1. a-InGaZnO (In:Ga:Zn = 1:3:6), O atom (neighbours Ga at 1.82 Å (which has 3 O), Zn at 1.88 Å (3 O), Zn at 1.90 Å (4 O); 2.79 Å from the defect) at an O vacancy (charge +1; the missing O was bonded to 2 Ga and 1 Zn; nearest metals Ga at 1.7 Å, Ga at 1.7 Å, Zn at 2.0 Å, Zn at 3.1 Å and Zn at 3.5 Å): r2SCAN (remark: a learned potential made the glass; this form is never the stable one in HSE06) net s spin on the atom (in its PAW sphere) 0.007 electrons, net p spin on the atom (in its PAW sphere) 0.048 electrons
2. a-InGaZnO (In:Ga:Zn = 1:1:4), Ga atom (neighbours O at 1.81, 1.83 and 1.85 Å; nearest metal Zn at 2.80 Å; 1.88 Å from the defect) with the most spin in its sphere at an O vacancy (charge +1; the missing O was bonded to 1 Ga and 2 Zn; nearest metals Zn at 1.8 Å, Ga at 1.9 Å, Zn at 2.3 Å, Zn at 3.5 Å and Zn at 3.6 Å): r2SCAN (remark: a learned potential made the glass; this form is never the stable one in HSE06) net s spin on the atom (in its PAW sphere) 0.051 electrons, net p spin on the atom (in its PAW sphere) 0.082 electrons, net d spin on the atom (in its PAW sphere) 0.011 electrons
3. a-InGaZnO (In:Ga:Zn = 2:3:1), H atom (no metal; nearest O at 2.39 and 2.41 Å; H at 0.748 Å) at an O vacancy holding two H (charge +1; as H2; the missing O was bonded to 1 In, 2 Ga and 1 Zn; nearest metals Ga at 2.1 Å, Ga at 2.3 Å, In at 2.4 Å, Zn at 2.8 Å and Ga at 3.4 Å): r2SCAN (remark: a learned potential made the glass; this form is never the stable one in HSE06) net s spin on the atom (in its PAW sphere) 0.004 electrons
4. low-density amorphous structure of InGaZnO4 at 4.75 grams per cubic centimetre, O atom (neighbours Zn at 1.92 Å (which has 4 O), Zn at 1.95 Å (4 O), In at 2.04 Å (2 O); 3.54 Å from the defect) at an O vacancy holding one H (charge 0; as H on metal; the missing O was bonded to 2 In and 1 Ga; nearest metals Ga at 1.8 Å, In at 2.0 Å, In at 3.0 Å, Zn at 3.1 Å and In at 3.8 Å): r2SCAN (remark: a learned potential made the glass; this form is never the stable one in HSE06) net s spin on the atom (in its PAW sphere) 0.007 electrons, net p spin on the atom (in its PAW sphere) 0.119 electrons
5. amorphous Ga2O3, O atom (neighbours Ga at 1.82 Å (which has 3 O), Ga at 1.93 Å (5 O), Ga at 1.96 Å (6 O); 3.02 Å from the defect) at an O vacancy (charge +1; the missing O was bonded to 2 Ga; nearest metals Ga at 1.8 Å, Ga at 1.9 Å, Ga at 2.6 Å, Ga at 3.6 Å and Ga at 3.6 Å): LAK on r2SCAN geometries (remark: a learned potential made the glass; the structure isn't a minimum in HSE06; this form is never the stable one in HSE06) net s spin on the atom (in its PAW sphere) 0.005 electrons, net p spin on the atom (in its PAW sphere) 0.105 electrons
6. amorphous Ga-Zn mixed oxide with a molar Ga-to-Zn ratio of 1:1, Ga atom (neighbours O at 1.80, 1.83 and 1.87 Å; nearest metal Zn at 2.65 Å; 1.49 Å from the defect) with the most spin in its sphere at an O vacancy (charge +1; the missing O was bonded to 1 Ga and 2 Zn; nearest metals Ga at 1.5 Å, Zn at 2.1 Å, Zn at 2.2 Å, Ga at 2.9 Å and Ga at 3.2 Å): HSE06 on r2SCAN geometries (remark: a learned potential made the glass; this form is never the stable one in HSE06) net s spin on the atom (in its PAW sphere) 0.060 electrons, net p spin on the atom (in its PAW sphere) 0.084 electrons, net d spin on the atom (in its PAW sphere) 0.018 electrons
7. amorphous Ga-Zn oxide (Ga:Zn = 2:1), Ga atom (neighbours O at 1.79, 1.85, 1.88 and 1.90 Å; nearest metal Zn at 3.05 Å; 7.38 Å from the defect) at an O vacancy holding one H (charge 0; as H on metal; the missing O was bonded to 2 Ga and 2 Zn; nearest metals Zn at 1.7 Å, Ga at 2.1 Å, Zn at 2.4 Å, Ga at 2.5 Å and Ga at 3.5 Å): LAK on r2SCAN geometries (remark: a learned potential made the glass; this form is never the stable one in HSE06) net s spin on the atom (in its PAW sphere) 0.005 electrons, net p spin on the atom (in its PAW sphere) 0.004 electrons, net d spin on the atom (in its PAW sphere) 0.002 electrons
8. amorphous In-Zn mixed oxide with a molar In-to-Zn ratio of 1:5, H atom (neighbours Zn at 1.69 Å (which has 3 O), Zn at 1.76 Å (4 O); nearest O at 2.41 and 2.55 Å) at an O vacancy holding one H (charge 0; as H on metal; the missing O was bonded to 1 In and 2 Zn; nearest metals In at 1.7 Å, Zn at 2.2 Å, Zn at 2.5 Å, Zn at 2.6 Å and Zn at 3.1 Å): r2SCAN (remark: a learned potential made the glass; this form is never the stable one in HSE06) net s spin on the atom (in its PAW sphere) 0.020 electrons
9. amorphous In-Ga mixed oxide with a molar In-to-Ga ratio of 3:1, In atom (neighbours O at 2.06, 2.06, 2.20, 2.22, 2.37 and 2.58 Å; nearest metal Ga at 3.05 Å; 4.5 Å from the defect) at an O vacancy (charge +1; the missing O was bonded to 3 In and 1 Ga; nearest metals Ga at 1.7 Å, In at 1.9 Å, In at 2.4 Å, In at 3.2 Å and Ga at 3.4 Å): LAK on r2SCAN geometries (remark: a learned potential made the glass; it may ionize in a larger cell; this form is never the stable one in HSE06) net s spin on the atom (in its PAW sphere) 0.005 electrons, net p spin on the atom (in its PAW sphere) 0.003 electrons, net d spin on the atom (in its PAW sphere) 0.001 electrons
10. amorphous In-Zn oxide (In:Zn = 1:2), In atom (neighbours O at 2.05, 2.08, 2.10, 2.18 and 2.63 Å; nearest metal Zn at 2.89 Å; 2.15 Å from the defect) at an O vacancy (charge +1; the missing O was bonded to 2 In and 1 Zn; nearest metals Zn at 1.7 Å, In at 2.1 Å, In at 2.1 Å, Zn at 2.9 Å and Zn at 3.2 Å): r2SCAN (remark: a learned potential made the glass; this form is never the stable one in HSE06) net s spin on the atom (in its PAW sphere) 0.003 electrons, net p spin on the atom (in its PAW sphere) 0.010 electrons, net d spin on the atom (in its PAW sphere) 0.013 electrons
11. amorphous In-Zn mixed oxide with a molar In-to-Zn ratio of 1:3, In atom (neighbours O at 2.14, 2.17, 2.17, 2.21 and 2.26 Å; nearest metal Zn at 3.14 Å; 2.0 Å from the defect) with the most spin in its sphere at an O vacancy (charge +1; the missing O was bonded to 2 In and 2 Zn; nearest metals In at 2.0 Å, Zn at 2.4 Å, In at 2.5 Å, Zn at 2.7 Å and Zn at 2.8 Å): HSE06 on r2SCAN geometries (remark: a learned potential made the glass; it may ionize in a larger cell; this form is never the stable one in HSE06) net s spin on the atom (in its PAW sphere) 0.077 electrons, net p spin on the atom (in its PAW sphere) 0.049 electrons, net d spin on the atom (in its PAW sphere) 0.010 electrons
12. amorphous Ga-Zn mixed oxide with a molar Ga-to-Zn ratio of 1:5, Zn atom (neighbours O at 1.95, 1.98 and 2.04 Å; H at 1.69 Å; nearest metal Zn at 2.74 Å; 1.69 Å from the defect) at interstitial H (charge 0; as H on metal; nearest metals Zn at 1.7 Å, Zn at 1.7 Å, Ga at 2.9 Å, Zn at 3.0 Å and Zn at 3.1 Å): HSE06 on r2SCAN geometries (remark: a learned potential made the glass; the structure isn't a minimum in HSE06; this form is never the stable one in HSE06) net s spin on the atom (in its PAW sphere) 0.003 electrons, net p spin on the atom (in its PAW sphere) 0.028 electrons, net d spin on the atom (in its PAW sphere) 0.028 electrons
13. a-InGaZnO (In:Ga:Zn = 2:1:2), O atom (neighbours In at 2.08 Å (which has 5 O), In at 2.09 Å (5 O), In at 2.18 Å (6 O); 2.96 Å from the defect) at an O vacancy (charge +1; the missing O was bonded to 3 In and 1 Ga; nearest metals Ga at 1.8 Å, In at 2.4 Å, In at 2.4 Å, In at 2.5 Å and Ga at 3.6 Å): r2SCAN (remark: a learned potential made the glass; this form is never the stable one in HSE06) net s spin on the atom (in its PAW sphere) 0.005 electrons, net p spin on the atom (in its PAW sphere) 0.041 electrons
14. a-InGaZnO (In:Ga:Zn = 1:1:2), H atom (neighbours Zn at 1.65 Å (which has 3 O), Zn at 2.11 Å (4 O); nearest O at 2.37 and 2.55 Å) with the most spin in its sphere at interstitial H (charge 0; as H on metal; nearest metals Zn at 1.6 Å, Zn at 2.1 Å, Zn at 2.8 Å, Zn at 3.2 Å and In at 3.3 Å): r2SCAN (remark: a learned potential made the glass; the structure isn't a minimum in HSE06; this form is never the stable one in HSE06) net s spin on the atom (in its PAW sphere) 0.187 electrons
15. amorphous In-Zn oxide (In:Zn = 5:1), In atom (neighbours O at 2.10, 2.12, 2.19, 2.19 and 2.29 Å; nearest metal Zn at 3.01 Å; 3.67 Å from the defect) at an O vacancy (charge +1; the missing O was bonded to 4 In; nearest metals In at 1.9 Å, In at 2.1 Å, In at 2.4 Å, In at 2.9 Å and In at 3.7 Å): LAK on r2SCAN geometries (remark: a learned potential made the glass; it may ionize in a larger cell; this form is never the stable one in HSE06) net s spin on the atom (in its PAW sphere) 0.002 electrons, net p spin on the atom (in its PAW sphere) -0.001 electrons, net d spin on the atom (in its PAW sphere) 0.000 electrons
16. amorphous In-Ga-Zn oxide (In:Ga:Zn = 1:2:1), In atom (neighbours O at 2.10, 2.10, 2.11, 2.13 and 2.20 Å; nearest metal Ga at 2.98 Å; 5.59 Å from the defect) at an O vacancy holding one H (charge 0; as H on metal; the missing O was bonded to 1 In, 1 Ga and 1 Zn; nearest metals Ga at 1.8 Å, In at 2.1 Å, Zn at 2.5 Å, Ga at 2.9 Å and Zn at 3.1 Å): r2SCAN (remark: a learned potential made the glass; it may ionize in a larger cell; this form is never the stable one in HSE06) net s spin on the atom (in its PAW sphere) 0.007 electrons, net p spin on the atom (in its PAW sphere) 0.004 electrons, net d spin on the atom (in its PAW sphere) 0.001 electrons